DFT results

## MnTiF6 (space group Fm-3m), (001) surface, 4.0 Å film
r²SCAN+rVV10 results
electron affinity: 5.04 eV